First-principles data

[DFT (PBEsol)] zinc sulfide [P63/mmc]: energy relative to the wurtzite structure = 291.7 meV/atom